{"formula": "orthorhombic As1 Bi1 Cu2 O6", "sg": "Pnma", "xc": "r2SCAN", "single-axis rms displacement u_rms (Bi, 0 K) [Å]": 0.032, "single-axis rms displacement u_rms (Cu, 0 K) [Å]": 0.041, "single-axis rms displacement u_rms (As, 0 K) [Å]": 0.035, "single-axis rms displacement u_rms (O, 0 K) [Å]": 0.059}
{"formula": "orthorhombic SrRhGa4 intermetallic", "sg": "Pmma", "xc": "r2SCAN", "a-axis plasma energy [eV]": 4.0, "plasma frequency along the b axis [eV]": 4.6, "ħω_p,c [eV]": 3.4}
{"formula": "monoclinic silver rhodium sulfide (AgRhS2)", "sg": "P2_1/m", "xc": "r2SCAN", "remark": "without LO-TO splitting", "highest phonon wavenumber at q = 0 (without LO–TO splitting) [1/cm]": 397}
{"formula": "monoclinic barium gallium aluminum oxide (BaGaAlO4)", "sg": "C2", "xc": "r2SCAN", "electron Fröhlich parameter αe": 2.98, "Eb (electron polaron) [meV]": 135, "polaron mass for electrons [m₀]": 0.80, "hole polaron coupling constant (Froehlich alpha)": 7.43, "effective longitudinal optical phonon frequency [meV]": 43}
{"formula": "orthorhombic magnesium mercury sulfide (MgHg2S3)", "sg": "Cmc2_1", "xc": "r²SCAN and r²SCAN+rVV10", "static dielectric constant ε0": 13}
{"formula": "thortveitite-type cadmium pyrovanadate", "xc": "r2SCAN", "E_form [eV atom⁻¹]": -2.2}
{"formula": "tetragonal potassium cadmium arsenide (KCdAs)", "sg": "P4/nmm", "xc": "r²SCAN+rVV10 and r²SCAN", "vibrational frequency with the highest IR intensity [1/cm]": 131, "intensity of the strongest IR band [km/mol]": 421, "sum of IR intensities [km/mol]": 561, "highest LO frequency of the IR-active modes [1/cm]": 190}
{"formula": "cubic nickel gallium chromium sulfide (NiGaCr4S8)", "sg": "F-43m", "xc": "r2SCAN", "average Ni vibrational frequency ωav [1/cm]": 169, "average Ga vibrational frequency ωav [1/cm]": 180, "average Cr vibrational frequency ωav [1/cm]": 232, "average S vibrational frequency ωav [1/cm]": 284}